aluminum (Fm-3m), in compression along [110], other stresses relaxed
functional: DFT-PBEsol
compressive Cauchy stress at a compressive strain of 0.8%: 0.78 GPa
compressive Cauchy stress at a compressive strain of 2%: 2.10 GPa
compressive Cauchy stress at a compressive strain of 4%: 4.69 GPa
compressive Cauchy stress at a compressive strain of 6%: 8.16 GPa
compressive Cauchy stress at a compressive strain of 8%: 12.6 GPa
compressive Cauchy stress at a compressive strain of 10%: 18.2 GPa

tungsten disilicide (I4/mmm), C11b structure, in compression along [110], other stresses relaxed
functional: DFT-r2SCAN
remark: past the first instability in r2SCAN
compressive Cauchy stress at a compressive strain of 16%: 99.9 GPa
compressive Cauchy stress at a compressive strain of 17.4%: 101.3 GPa
compressive Cauchy stress at a compressive strain of 18%: 101.6 GPa
compressive Cauchy stress at a compressive strain of 19%: 99.0 GPa
compressive Cauchy stress at a compressive strain of 20%: 89.4 GPa

InP (F-43m), in compression along [100], other stresses relaxed
functional: RPBE
compressive Cauchy stress at a compressive strain of 12%: 4.84 GPa
compressive Cauchy stress at a compressive strain of 14%: 5.30 GPa
compressive Cauchy stress at a compressive strain of 16%: 5.71 GPa
compressive Cauchy stress at a compressive strain of 18%: 6.05 GPa
compressive Cauchy stress at a compressive strain of 20%: 6.33 GPa
compressive Cauchy stress at a compressive strain of 22%: 6.53 GPa

tantalum (Im-3m), in compression along [110], other stresses relaxed
functional: DFT-r2SCAN
compressive Cauchy stress at a compressive strain of 11.2%: 12.9 GPa
compressive Cauchy stress at a compressive strain of 12%: 12.8 GPa
compressive Cauchy stress at a compressive strain of 12.5%: 12.3 GPa
compressive Cauchy stress at a compressive strain of 13%: 11.7 GPa
compressive Cauchy stress at a compressive strain of 14%: 9.64 GPa

LiTaO3 (R3c), LiNbO3-type structure, in compression along [10-10], other stresses relaxed
functional: RPBE
compressive Cauchy stress at a compressive strain of 12%: 27.1 GPa
compressive Cauchy stress at a compressive strain of 14%: 32.4 GPa
compressive Cauchy stress at a compressive strain of 16%: 38.0 GPa

nickel monosilicide (Pnma), MnP-type structure, axes b < a < c, in compression along [100], other stresses relaxed
functional: RPBE
remark: not well converged with the k-mesh, so an early peak may not be real
compressive Cauchy stress at a compressive strain of 0.8%: 1.24 GPa
compressive Cauchy stress at a compressive strain of 2%: 3.08 GPa
compressive Cauchy stress at a compressive strain of 4%: 6.21 GPa
compressive Cauchy stress at a compressive strain of 6%: 10.8 GPa
compressive Cauchy stress at a compressive strain of 8%: 16.1 GPa
compressive Cauchy stress at a compressive strain of 10%: 20.8 GPa